DFT results

| Formula | Symmetry | Case | Functional | Computed band gap [eV] |
|---|---|---|---|---|
| IrPtGe4(110) slab | I41/amd | 4.2 Å film | r²SCAN+rVV10+SOC | 0.00 |
| YPdGa(001) slab | Pnma | 7.5 Å film | DFT (PBEsol) | 0.00 |
| VFe4Pt5 | P4/mmm | - | HISS | 0.00 |
| MgPb4S4Se | Imm2 | - | DFT (PBEsol) | 0.33 |
| AuSn2Sb | R-3m | (11-20) surface, 4.2 Å film | TM | 0.00 |
| Sr2BeP2(100) slab | Cmc21 | 3.9 Å film | hybrid DFT (HSE06) | 2.12 |
| Mn4PSb2As | Pm | - | DFT (PBEsol) | 0.00 |
| Sc2Zn2O5 | P-3m1 | (10-10) surface, 5.5 Å film | DFT (PBEsol) | 1.80 |
| CeNi2P2(100) slab | I4/mmm | 7.8 Å film | DFT (PBEsol) | 0.00 |
| CsMg4As3 | P4/mmm | - | DFT (r2SCAN) | 1.58 |
| MoCu(110) slab | P4/mmm | 3.6 Å film | PBEsol+DMFT | 0.00 |
| Mg3Hf2TaN6(100) slab | C2/m | 6.6 Å film | hybrid DFT (HSE06) | 0.00 |
| NpCuPO(100) slab | P4/nmm | 3.7 Å film | hybrid DFT (HSE06) | 0.00 |
| ScZrBi(100) slab | P4/nmm | 10.6 Å film | hybrid DFT (HSE06) | 0.00 |
| Fe8Au | C2/m | - | PBEsol+DMFT | 0.00 |
| Zr2AuGe2 | P4/mbm | - | hybrid DFT (HSE06) | 0.00 |